{"formula": "Nb10Si6C", "sg": "P-31m", "case": "neutral Nb_i, 34-site supercell", "xc": "DFT-r2SCAN", "maximum host-atom displacement Δr_max [Å]": 0.281}
{"formula": "YTaO4", "sg": "Pmn21", "case": "(100) surface, 7.1 Å film", "xc": "DFT-HSE06", "⟨dNN⟩ [Å]": 1.922, "film thickness t from the outermost nuclear positions [Å]": 7.171, "separation of the closest pair of atoms [Å]": 1.785}
{"formula": "RbKSr2I6", "sg": "R3", "case": "Se substituting for I (site 1 of 2), 1 in 18", "xc": "DFT-r2SCAN", "calculated widest DOS gap near the Fermi level EF [eV]": 3.360, "calculated E_gap (HOMO-LUMO) [eV]": 0.820}
{"formula": "La3Co2Si2N3", "sg": "I4/mmm", "case": "(100) surface, 5.7-Å-thick slab", "xc": "DFT-PBEsol", "WF [eV]": 3.11}
{"formula": "InGa4P4As", "sg": "R3m", "case": "neutral As_Ga (site 4 of 4), 30-site supercell", "xc": "DFT-HSE06", "calculated widest DOS gap near the Fermi level EF [eV]": 0.784, "calculated E_gap (HOMO-LUMO) [eV]": 0.784}
{"formula": "CoNiSi", "sg": "Pnma", "xc": "HSE03", "near-Fermi-level density of states (DOS, window half-width ≈ 0.4 eV) [states/eV per atom]": 0.591}
{"formula": "ZrIrSi", "sg": "Pnma", "case": "(100) surface, 6.5-Å-thick slab", "xc": "vdW-DF2", "near-Fermi-level density of states (DOS, window half-width ≈ 0.2 eV) [states/eV per atom]": 0.777}
{"formula": "Nb4SnC2S", "sg": "P-6m2", "case": "(11-20) surface, 6.5 Å film", "xc": "DFT-r2SCAN", "WF [eV]": 3.89}
{"formula": "ZrMn2Pd9", "sg": "P4/mmm", "case": "Zn_Pd (site 4 of 4), sublattice concentration 1/18", "xc": "DFT-PBEsol", "substitution energy [eV]": -0.33}
{"formula": "PdZrWSe6", "sg": "Cm", "case": "free-standing 2D crystal, layer count 1", "xc": "HSEsol", "near-Fermi-level density of states (DOS, window half-width ≈ 0.2 eV) [states/eV per atom]": 0.206}
{"formula": "Ta3NbW4", "sg": "Pmmm", "xc": "PET-MAD-S 1.6 (machine-learned potential)", "G_VRH [GPa]": 58.34, "isotropic Young's modulus in the Voigt–Reuss–Hill (VRH) scheme [GPa]": 157.8, "Poisson's ratio from the Hill-averaged bulk and shear moduli": 0.352}
{"formula": "Hf2C", "sg": "Fd-3m", "case": "(001) surface, 13.8-Å-thick slab", "xc": "DFT-r2SCAN", "WF [eV]": 3.65}
{"formula": "Cu4Zn8Sn", "sg": "C2/m", "case": "neutral Cu-on-Zn antisite (10-fold site), 26-atom cell", "xc": "HISS", "near-Fermi-level density of states (DOS, window half-width ≈ 0.4 eV) [states/eV per atom]": 0.240}
{"formula": "ditungsten boride (W2B)", "sg": "I4/mcm", "case": "P_B, sublattice concentration 1/8", "xc": "DFT-PBEsol", "substitution energy [eV]": 0.67}
{"formula": "RbInW2O8", "sg": "P-3m1", "case": "P_O (1-fold site), doped with 12.5% phosphorus", "xc": "DFT-PBEsol", "total spin magnetic moment of the cell [μ_B]": 1, "largest atomic spin magnetic moment [μ_B]": 0.406}
{"formula": "B2 TiRu", "case": "Al_Ru, sublattice concentration 1/16", "xc": "vdW-DF3-opt1", "near-Fermi-level density of states (DOS, window half-width ≈ 0.4 eV) [states/eV per atom]": 0.381}
{"formula": "V2Mo2Al3", "sg": "R-3m", "case": "(0001) surface, 6.1-Å-thick slab", "xc": "DFT-PBEsol", "WF [eV]": 4.31}
{"formula": "TaW3S5Te3", "sg": "Pm", "case": "neutral Ta_Te (site 2 of 3), 24-atom supercell, referenced to the pure elements", "xc": "DFT-HSE06", "remark": "doubtful: it includes the strain energy of another functional's geometry", "formation energy E_f [eV]": 2.69}
{"formula": "Ti2MoAl3", "sg": "Cmmm", "xc": "DFT-HSE06", "calculated band gap [eV]": 0.00}
{"formula": "RhPtAg", "sg": "P2/m", "xc": "DFT-PBEsol", "near-Fermi-level density of states (DOS, window half-width ≈ 0.4 eV) [states/eV per atom]": 1.209}
{"formula": "RbCaCO3F", "sg": "P-6m2", "case": "(11-20) surface, 12.8-Å-thick slab", "xc": "r2SCAN+D3(BJ)-ATM", "surface energy σ [J/m2]": 0.57}
{"formula": "Rb2MgZn2Se4", "sg": "C2/m", "xc": "DFT-HSE06", "unit-cell parameter a [Å]": 15.85, "lattice constant b [Å]": 4.032, "length of lattice vector c [Å]": 7.953, "calculated density [g cm⁻³]": 4.404, "⟨dNN⟩ [Å]": 2.715, "cell angle beta (conventional cell) [deg]": 107.8}
{"formula": "Ge2S3Se", "sg": "Cm", "case": "I_Se, doped with 16.7% iodine", "xc": "HSE06+D3(BJ)", "remark": "doubtful: it relaxed to a cell whose proportions differ from the given one's by over 8%", "calculated widest DOS gap near the Fermi level EF [eV]": 1.636, "calculated E_gap (HOMO-LUMO) [eV]": 0.493, "total spin magnetic moment of the cell [μ_B]": 1, "largest atomic spin magnetic moment [μ_B]": 0.122}
{"formula": "MgIn2Te4", "sg": "Ama2", "xc": "MGGAC", "electron band mass [m_0]": 0.21}
{"formula": "InGa2AlO6", "sg": "R-3", "case": "neutral Al_i, 40-site supercell", "xc": "DFT-HSE06", "calculated widest DOS gap near the Fermi level EF [eV]": 2.478, "calculated E_gap (HOMO-LUMO) [eV]": 0.000}
{"formula": "Zr3CAs", "sg": "Cmcm", "case": "(110) surface, 6.6-Å-thick slab", "xc": "HISS", "calculated band gap [eV]": 0.00}
{"formula": "Ca2Zn3Al", "sg": "P63/mmc", "xc": "r2SCAN+D4", "mean atomic volume [A^3/atom]": 19.6}
{"formula": "Pt2NiAg", "case": "(11-20)-oriented film, ~8 Å thick, outermost Ag replaced by Au", "xc": "DFT-r2SCAN", "magnetic moment [μB per atom]": 0.43}
{"formula": "Mn2Rh3Ge", "case": "(010)-oriented film, roughly 13 angstroms thick, using the ordered phase's crystallographic axes, outermost manganese atoms replaced by rhenium", "xc": "PBEsol+DMFT", "largest lasting magnetic moment of any d shell in the paramagnetic regime [μ_B]": 3.950, "maximum equal-time d-shell moment [μ_B]": 4.051}
{"formula": "Ca2Ir2O7", "sg": "I41/amd", "case": "S_O (next to 2 Ir), sublattice concentration 1/28", "xc": "DFT-r2SCAN", "substitution energy [eV]": 2.71}
{"formula": "Ti8AgPdZn2", "sg": "I4/mmm", "xc": "DFT-PBEsol", "formation enthalpy [eV per atom]": -0.22}
{"formula": "Au2Sb", "sg": "P63/mmc", "xc": "WC", "near-Fermi-level density of states (DOS, window half-width ≈ 0.2 eV) [states/eV per atom]": 0.330}